Computed values

- 4H-silicon carbide, complex of titanium incorporated on the silicon sublattice and fluorine in an interstitial position, 4H polytype, charge +1, nearly C3v symmetry, local vibrational mode: the only one, mainly a stretch of C-F: DFT-r2SCAN (remark: may lie within the host's longitudinal optical band) harm. freq. 1001 cm-1, harmonic frequency with ¹³C replacing one ¹²C atom 1.44 Å from the defect's F 988 cm-1
- α-cristobalite SiO2(101) with 4.9 single silanols per nm², band of the Si-O stretch of O bonded to Hf and Si (mixed with the Si-O stretch of OH bonded to Si; one mode per cell) at the reacting site after the step O-Hf(OMe)3* → O-HfH(OMe)2* + H2C=O (earlier: Hf(OMe)4 monomer binds at O-H and loses OMe as MeOH), 1.6 nm² cell: rev-vdW-DF2 (remark: such values missed their lab check in r2SCAN+rVV10; the product may have lower forms) harm. freq. 979 cm-1
- pristine Mo(110), loss peak (mostly the umbrella of CH3 bonded to O) in the infrared difference spectrum (after less before, reacting groups only, field normal to the surface, 20 cm-1 line width) of the step OMe* → H2C=O* + H* (earlier: OMe is adsorbed alone), cell area 1.1 nm²: r2SCAN+rVV10 (remark: such values missed their lab check in r2SCAN+rVV10; the product may have lower forms) harm. freq. 1442 cm-1
- 2×1-reconstructed (100) face of silicon with each row consisting of identically oriented OH–Si–Si–H dimers, band of the Hf-N stretch of N bonded to two C and Hf (3 modes per cell) at the reacting site after the step O-H* + Hf(NEtMe)4 → O-Hf(NEtMe)3* + HNEtMe, cell area 1.2 nm²: rev-vdW-DF2 (remark: the product may have lower forms) harmonic freq. (intensity-weighted avg.) 541 cm-1